Simulation summary

According to HSE, the Sb_Ru defect in layered perovskite SRO214 (1 in every 5 substituted) has a DOS within ~0.4 eV of EF of 0.147 states/eV per atom.

According to WC, Cd6Te3S2Se [No. 8] (remark: doubtful: it includes the strain energy of another functional's geometry) has a heat of formation of -0.45 eV atom⁻¹.

According to r²SCAN, the (001) surface of TaNbC2 [I41/amd] (4.4 Å film) (remark: doubtful) has a work function Φ of 3.19 eV.

According to EAM (force field), TiAu2Cu [No. 123] (remark: doubtful: it relaxed to a cell whose proportions differ from the given one's by over 8%) has a volume of 16.1 A^3/atom.

According to GGA-PBEsol, the In_Mn defect in Ca2MnO3 [No. 164] (1 in every 4 substituted) (remark: doubtful) has a total spin moment ms of the cell of 14.04 μ_B.

At the HSEsol level, the (10-11) facet of InGeBr3 [No. 148] (12.2 Å thick film) shows a computed lowest direct band-gap energy E_dir of 2.560 eV.

According to MACE-MPA-0 (machine-learned potential), CaZnSbH [No. 166] has an elastic constant C44 of 33.60 GPa, a Poisson's ratio from the Hill-averaged bulk and shear moduli of 0.213, a polycrystalline longitudinal sound velocity of 4.301 km/s, a polycrystalline transverse sound velocity of 2.596 km/s and a Debye temperature from elastic constants of 310.2 K.

At the r²SCAN level, the Rb_i (q = 0) defect in RbGeO6I [No. 149] (vs. pure elements, 27 atoms/cell) shows an E_form of -0.81 eV.

At the HSE level, GaAl5P6 [No. 157] shows a computed largest gap near EF of 2.488 eV and a computed gap between the highest occupied and lowest unoccupied levels of 2.488 eV.

According to HSEsol, the (111) facet of CuSn2 [No. 225] (14.8 Å thick film) (remark: doubtful) has a DOS within ~0.2 eV of EF of 0.402 states/eV per atom.

At the r²SCAN+SOC level, the Bi_Ga defect in rocksalt gallium monotelluride (1 in every 27 substituted) (remark: doubtful) shows a DOS within ~0.4 eV of EF of 0.465 states/eV per atom.

According to HSE, CdInSbS [No. 160] has a computed band gap of 0.27 eV.